{"compound": "O diffusion along the Σ5 (001) twist grain boundary in fcc Rh", "method": "PBEsol", "remark": "the same calculation in r2SCAN missed its lab check", "activation energy including any defect formation (along [310]) [eV]": 1.24, "activation energy including any defect formation (along [-130]) [eV]": 1.24, "activation energy in the easiest direction minus the bulk's [eV]": -0.25, "activation energy in the easiest direction minus the bulk's, plus the segregation energy [eV]": -1.73}